First-principles data

Calculations on rhombohedral Ag3F7Ge [No. 160] (-3% [11-20] uniaxial strain) with SevenNet-l3i5 (machine-learned potential) yield an energy relative to the unstrained cell of 1.221 meV/atom and a uniaxial stress, positive in tension of -0.982 GPa. With CHGNet 0.3.0 (machine-learned potential), we obtain for face-centered cubic elemental rhodium (+2% [110] uniaxial strain) an energy relative to the unstrained cell of 2.582 meV/atom and a uniaxial stress, positive in tension of 2.687 GPa. Calculations on Ta4IrCu3 [Pmmm] (+2.25% uniaxial strain along [010], other dimensions held) with SevenNet-0 (machine-learned potential) yield an energy relative to the unstrained cell of 4.472 meV/atom and a uniaxial stress, positive in tension of 4.132 GPa. With PET-OMat-S (machine-learned potential), we obtain for Ta3NbN4 [Imm2] (+1% biaxial strain in the (010) plane) an energy relative to the unstrained cell of 5.257 meV/atom and a mean in-plane stress, positive in tension of 7.428 GPa. Calculations on a 2D slab of Cl2NbSe2 (uniaxial strain of -1% in the sheet plane, transverse to the shortest primitive vector) with PET-MAD-S 1.6 (machine-learned potential) yield an energy relative to the unstrained cell of 0.580 meV/atom and a uniaxial stress, positive in tension of -0.519 N/m. Calculations on 1T-platinum disulphide [No. 164] (under biaxial strain of +3% in the (10-10) plane) with PET-OMat-S+D3(BJ) (machine-learned potential) yield an energy relative to the unstrained cell of 11.97 meV/atom and a mean in-plane stress, positive in tension of 3.550 GPa. With PBEsol, we obtain for anti-ReO3 tricopper nitride (strained +5.4% in shear between [001] and [110]) an energy relative to the unstrained cell of 2.386 meV/atom and a shear stress of 1.059 GPa. With PBEsol, we obtain for PdPtCu2O4 [P2/m] (-1% uniaxial strain along [001]) (remark: doubtful) an energy relative to the unstrained cell of 1.099 meV/atom.